low-density a-InGaZnO4 model with ρ = 5.53 g·cm⁻³, O atom (neighbours Ga at 1.83 Å (which has 4 O), Zn at 1.91 Å (4 O), Zn at 1.97 Å (4 O); 2.53 Å from the defect) at an O vacancy (charge 0; the missing O was bonded to 2 In and 2 Zn; nearest metals In at 1.6 Å, In at 1.9 Å, Zn at 2.4 Å, Zn at 3.1 Å and Ga at 3.6 Å), smeared by 1 eV, energy axis anchored to the peak position measured for ZnO | r²SCAN with a full core hole (remark: such values missed their lab check; a learned potential made the glass) | onset of the O K-edge absorption (where the cross-section reaches 0.25 Mb) 531.75 eV | centroid of the O K-edge absorption (over 528 to 548 eV) 538.30 eV | peak energy of the O K-edge absorption (the only peak) 534.6 eV
free-standing (-111) slab of monoclinic (P21/c) Hf0.5Zr0.5O2 with 6 cation layers, Hf and Zr planes in alternation, 2×1 cell, bare slab, 2 Y substituted for Hf and 1 O vacancy per 88 Å² cell, dopants at mid-thickness | one-shot HSE06 on r²SCAN+rVV10 orbitals and geometries (remark: not checked against measurements; the k-mesh can miss a band edge) | ionisation energy (face with the higher vacuum level) 7.63 eV | ionisation energy (face with the lower vacuum level) 7.47 eV | electron affinity (face with the higher vacuum level) 2.70 eV | electron affinity (face with the lower vacuum level) 2.53 eV | calculated band gap (counting any surface states) 4.9 eV
rhombohedral LaAlO3 (R-3c), interstitial C | DFT (r2SCAN) | distance from the C atom to its nearest neighbour, O (charge +4) 1.28 Å | distance from the C atom to its nearest neighbour, O (charge +3) 1.36 Å | distance from the C atom to its nearest neighbour, O (charge +2) 1.43 Å | distance from the C atom to its nearest neighbour, O (charge +1) 1.41 Å | distance from the C atom to its nearest neighbour, O (charge 0) 1.28 Å | distance from the C atom to its nearest neighbour, O (charge -1) 1.36 Å
GaAl3P4 (P-43m), point defect Pt_Ga, alloy with ordered site occupancies | hybrid DFT (HSE06) | highest stable charge 1 e | lowest stable charge -2 e
cerium-doped zinc blende ZnO, 4.17% of cation sites, with vacancy compensation on 4.17% of cation sites, zero stress, one Zn44Ce2O48 special quasirandom structure (SQS) | r²SCAN+rVV10 | volume per cation site 23.41 Å³
alpha-quartz SiO2 (P3221), C on Si's site next to Hf on Si's site, charge +1, spin 1/2, about C1 symmetry, nucleus: Hf with 4 O at 1.89 to 2.04 Å, part of the defect, 2.94 Å from the atom with the most spin | PBEsol on HSE06 geometries | net spin on the atom (in its Voronoi cell) -0.002 electrons
Se-doped AlP (F-43m, 6.25% of P sites substituted, 1.5×10²¹ cm⁻³), neutral dopants in a periodic supercell, undoped r2SCAN lattice parameters, without SOC | LAK on r²SCAN geometries (remark: not checked against measurements) | Fermi level above the conduction band edge 0.453 eV
GaN(10-10) surface passivated with one fluorine atom on every top-layer gallium and one hydrogen atom on every top-layer nitrogen, etch step *Ga + *NH2 + HF(g) → *Ga-F + NH3(g) (HF turning NH2 into NH3; once the site has reacted with 1 HF), cell area 0.99 nm² | r²SCAN+rVV10 | zero-point correction to the adsorption energy before reaction 0.08 eV | zero-point correction to the reaction energy (from the separated reactants to the separated products) -0.03 eV